Computed values

Compound  Symmetry  Case  Method  Atomic volume [A^3/atom]
RuZrSr2O6  #87  under biaxial strain of -1.5% in the (001) plane  DFT-PBEsol  13
HfSi2C3  #156  -  r2SCAN+rVV10  11